Computed values

| Crystal | Case | Functional | Remark | Result |
|---|---|---|---|---|
| a Si vacancy near the interface of SiO2 on Si0.75Ge0.25(110) strained to Si | 8.7 Å into the Si0.75Ge0.25 from interface 1, at a site bonded to 3 Ge + 1 Si | DFT-HSE06 | one site in one model; one charge is only metastable; not converged with the cell's size; this method missed its lab check | transition level above valence band of amorphous SiO2 (+1/0) 3.63 eV; transition level below conduction band of amorphous SiO2 (+1/0) 3.84 eV |
| an O vacancy near the interface of nitrided SiO2 on Si(001) | 1.1 Å into the amorphous SiO2 from interface 1, at a site bonded to 2 Si | DFT-HSE06 | one site in one model; one charge is only metastable; this method missed its lab check | transition level above valence band of amorphous SiO2 (+2/0) 2.49 eV; transition level below conduction band of amorphous SiO2 (+2/0) 4.98 eV; transition level above valence band of Si (+1/0) -2.38 eV; transition level below conduction band of Si (+1/0) 3.50 eV; transition level above valence band of amorphous SiO2 (+1/0) 1.43 eV; transition level below conduction band of amorphous SiO2 (+1/0) 6.04 eV |